Computed values

* tetragonal Al₄P₂AsSb in P4̄2m, #111: PBE atomic volume 23.7 Å^3/atom
* hexagonal NbSSe in P6̄m2, #187, -1.5% uniaxial strain parallel to [0001]: PBE+D3(BJ) energy relative to the unstrained structure 1.163 meV/atom, longitudinal stress in uniaxial tension (+) or compression (−) -1.159 GPa
* RuCoSi4 in R-3m, at 1.5 GPa: WC DOS within ~0.2 eV of EF 0.298 states/eV per atom
* Ti3IrSi4 in Pm, +0.8% biaxial strain in the (001) plane: PET-OMat-S (machine-learned potential) atomic volume 14.6 Å^3/atom
* rhombohedral indium gallium oxide In₃GaO₆ in R3, #146, -1.2% (112̄0) biaxial strain: PBEsol unit cell dimension c 14.05 Å, density ρ 7.209 g/cm³, average nearest-neighbor distance ⟨dNN⟩ 2.037 Å, minimum first-shell coordination distance d_min of In 2.097 Å, longest In–X distance (X = first-shell neighbor) 2.276 Å, lattice strain perpendicular to the (112̄0) planes 1.084 %
* trigonal hafnium vanadium sulfide HfVS₄ in P3̄m1, #164, +2% biaxial strain in (0001), no Poisson relaxation: PBE DOS within ~0.4 eV of EF 0.418 states/eV per atom, spin polarisation of the electronic states near the Fermi level 82.39 %, largest single-site spin moment (m_max) 1.443 μ_B
* cubic copper chloride CuCl₂ in Fm3̄m, #225: PBE+D3(BJ) formation enthalpy -0.12 eV per atom; vs expt.: CuCl2 (C2/m): formation enthalpy -220.1 kJ/mol, or -0.7604 eV/atom (298 K)
* YSi2 in P6/mmm, +3% biaxial strain in the (0001) plane: LDA DOS within ~0.2 eV of EF 0.574 states/eV per atom, energy relative to the unstrained structure 19.23 meV/atom, ⟨σ∥⟩ (tension positive) 5.501 GPa